DFT results

When tetragonal BaRu2SiP [I4mm] (-3% [001] uniaxial strain) is calculated with LDA, the calculated bandgap is 0.00 eV.

We ran HSE06 on AuCu3-type UIr3 and found that its calculated bandgap is 0.00 eV. Measurements on it find a band gap of 0 eV (AuCu3 type, a metal, no gap).

We ran HSE06 on cubic Pb2AlNbO6 [Fm-3m] (+1.2% [110] uniaxial strain) and found that its calculated bandgap is 3.59 eV.

When cubic In2Ge2S7 [Fd-3m] (at 6 GPa) is calculated with HSE06, the calculated bandgap is 0.00 eV.